- MgScPtCu in F4̄3m, neutral Pt-on-Mg antisite, 32-atom supercell: GGA-PBEsol DOS within ~0.4 eV of EF 0.553 states/eV per atom